PBEsol+DMFT gives the (100) Ba$_{2}$CuO$_{3}$ surface [Immm, #71] (3.8 Å slab) a largest lasting moment of a d shell in the paramagnet of 0.828 μB and a largest instantaneous moment of a d shell of 0.935 μB. PBEsol+DMFT predicts that the (100) Fe$_{3}$Ni surface [Immm, #71] (8.6 Å slab) has a largest lasting moment of a d shell in the paramagnet of 2.717 μB and a largest instantaneous moment of a d shell of 2.873 μB. PBEsol+DMFT predicts that neutral Va$_{\mathrm{N}}$ (site 4 of 4) in V$_{2}$W$_{3}$CN$_{4}$ [P3m1, #156] (40-atom simulation cell) has a largest lasting moment of a d shell in the paramagnet of 0.152 μB and a largest instantaneous moment of a d shell of 1.743 μB. PBEsol+DMFT predicts that InVO$_{4}$-V has a largest lasting moment of a d shell in the paramagnet of 0.061 μB and a largest instantaneous moment of a d shell of 1.454 μB. PBEsol+DMFT predicts that Fe$_{2}$IrZn [Cmmm, #65] has a largest lasting moment of a d shell in the paramagnet of 1.907 μB and a largest instantaneous moment of a d shell of 2.388 μB. PBEsol+DMFT gives Ru$_{3}$OsP$_{2}$O$_{10}$ [C2/m, #12] a largest lasting moment of a d shell in the paramagnet of 0.108 μB, a largest instantaneous moment of a d shell of 1.052 μB and a mass enhancement of the quasiparticles of 1.048. PBEsol+DMFT gives neutral Ir$_{\mathrm{Al}}$ (13-fold site) in Ir$_{2}$CoAl$_{4}$ [R$\bar{3}$m, #166] (28-atom simulation cell) a largest lasting moment of a d shell in the paramagnet of 0.354 μB and a largest instantaneous moment of a d shell of 1.415 μB. PBEsol+DMFT predicts that Ni substituting for Zn in LiNbO3-type ZnGeO3 [R3c] (1 in 8) has a largest lasting moment of a d shell in the paramagnet of 1.878 μB and a largest instantaneous moment of a d shell of 1.912 μB.